Calculated properties

At the phonons at Γ and the response to a field (r2SCAN+rVV10) level, In2Te2Se (Cc, no. 9) shows a static permittivity, as AMSET was given it of 12.4 and a polar phonon's effective energy of 15 meV. At the phonons at Γ and the response to a field (r2SCAN) level, Sr5P8 (C2/m) shows a static permittivity, as AMSET was given it of 18.2 and a polar phonon's effective energy of 22 meV. According to phonons at Γ and the response to a field (r2SCAN), MgCdGe2As4 (I-4, no. 82) (temperature: 900, bands: hse06, carriers: electrons, doping: 19) has a static permittivity, as AMSET was given it of 14.0 and a polar phonon's effective energy of 30 meV. At the phonons at Γ and the response to a field (r2SCAN) level, CdGeN2 (Pna21, no. 33) shows a static permittivity, as AMSET was given it of 11.4 and a polar phonon's effective energy of 69 meV. According to phonons at Γ and the response to a field (r2SCAN+rVV10), Ga4GeSb2Te (I-42m, no. 121) has a static permittivity, as AMSET was given it of 16.5 and a polar phonon's effective energy of 24 meV. At the phonons at Γ and the response to a field (r2SCAN+rVV10) level, Ga2AlTe3 (C2/m, no. 12) shows a static permittivity, as AMSET was given it of 10.0 and a polar phonon's effective energy of 25 meV. According to phonons at Γ and the response to a field (r2SCAN), LuZnGaO4 (P2/m, no. 10) (temperature: 600, bands: hse06, carriers: holes, doping: 19) has a static permittivity, as AMSET was given it of 13.3 and a polar phonon's effective energy of 67 meV. According to phonons at Γ and the response to a field (r2SCAN+rVV10), SrCu2GeS4 (I-42m) has a static permittivity, as AMSET was given it of 10.6 and a polar phonon's effective energy of 30 meV. According to phonons at Γ and the response to a field (r2SCAN+rVV10), ScGaTe3 (Cmc21, no. 36) has a static permittivity, as AMSET was given it of 15.0 and a polar phonon's effective energy of 27 meV. At the phonons at Γ and the response to a field (r2SCAN+rVV10) level, rock-salt CdS (Fm-3m) shows a static permittivity, as AMSET was given it of 26.2 and a polar phonon's effective energy of 34 meV. According to phonons at Γ and the response to a field (r2SCAN+rVV10), ordered Mg0.8Cd0.2Se (I-4, no. 82) (temperature: 600, bands: hse06, carriers: electrons, doping: 19) has a static permittivity, as AMSET was given it of 7.1 and a polar phonon's effective energy of 36 meV. At the phonons at Γ and the response to a field (r2SCAN) level, Na6WP4 (P63mc, no. 186) shows a static permittivity, as AMSET was given it of 9.5 and a polar phonon's effective energy of 31 meV. At the phonons at Γ and the response to a field (r2SCAN+rVV10) level, BaTeS3 (Pnma, no. 62) shows a static permittivity, as AMSET was given it of 13.2 and a polar phonon's effective energy of 20 meV. According to phonons at Γ and the response to a field (r2SCAN+rVV10), In2AlSb3 (I-4m2, no. 119) has a static permittivity, as AMSET was given it of 14.6 and a polar phonon's effective energy of 24 meV. At the phonons at Γ and the response to a field (r2SCAN+rVV10) level, MgZnS2 (Pna21) (temperature: 900, bands: hse06, carriers: holes, doping: 19) shows a static permittivity, as AMSET was given it of 7.3 and a polar phonon's effective energy of 47 meV. According to phonons at Γ and the response to a field (r2SCAN+rVV10), CaCu2S2 (P-3m1, no. 164) has a static permittivity, as AMSET was given it of 12.1 and a polar phonon's effective energy of 38 meV. At the phonons at Γ and the response to a field (r2SCAN) level, kyawthuite (BiSbO4) shows a static permittivity, as AMSET was given it of 19.8 and a polar phonon's effective energy of 56 meV. According to phonons at Γ and the response to a field (r2SCAN+rVV10), Pb3SnTe4 (R-3m, no. 166) (temperature: 600, bands: hse06, carriers: holes, doping: 19) has a static permittivity, as AMSET was given it of 547.3 and a polar phonon's effective energy of 15 meV. According to phonons at Γ and the response to a field (r2SCAN+rVV10), HgZnS2 (R3m) has a static permittivity, as AMSET was given it of 13.8 and a polar phonon's effective energy of 24 meV. According to phonons at Γ and the response to a field (r2SCAN), BiAsO4 (I41/a) has a static permittivity, as AMSET was given it of 33.2 and a polar phonon's effective energy of 47 meV. According to phonons at Γ and the response to a field (r2SCAN+rVV10), anorpiment (As2S3) (P-1, no. 2) has a static permittivity, as AMSET was given it of 8.1 and a polar phonon's effective energy of 32 meV. At the phonons at Γ and the response to a field (r2SCAN) level, BaCu2Te2 (Pnma) shows a static permittivity, as AMSET was given it of 16.7 and a polar phonon's effective energy of 15 meV. According to phonons at Γ and the response to a field (r2SCAN+rVV10), AgIn2AsTe2 (Cc) (temperature: 600, bands: hse06, carriers: electrons, doping: 19) has a static permittivity, as AMSET was given it of 14.4 and a polar phonon's effective energy of 19 meV. At the phonons at Γ and the response to a field (r2SCAN+rVV10) level, BaGe2 (Pnma, no. 62) shows a static permittivity, as AMSET was given it of 18.6 and a polar phonon's effective energy of 15 meV.